## hydroxylated (101) face of α-cristobalite SiO2 with 4.9 OH nm⁻² present as single silanols, band of the umbrella of CH3 bonded to Al (3 modes per cell) at the reacting site after the step O-SiMe3* + [AlMe2(OiPr)]2 → O-Al2Me3(OiPr)2* + SiMe4 (earlier: SiMe3(NMe2) binds at O-H and loses NMe2 as HNMe2), simulation cell of 1.6 nm²
rev-vdW-DF2 results
remark: such values missed their lab check in r2SCAN+rVV10; the product may have lower forms
harmonic wavenumber (intensity-weighted mean): 1180 cm-1